Calculated properties

PBEsol run on wurtzite ZnO, interstitial Cu atom (Cu_{i}), in the q = +1 charge state finished: distance from Cu to O (the nearest O) = 1.80 Å, stretching force constant between Cu and O (the nearest O) = 16.3 eV/Å², distance from Cu to O (the 2nd nearest O) = 1.84 Å, stretching force constant between Cu and O (the 2nd nearest O) = 12.9 eV/Å², distance from Cu to Zn (the nearest Zn) = 2.28 Å, stretching force constant between Cu and Zn (the nearest Zn) = 7.1 eV/Å²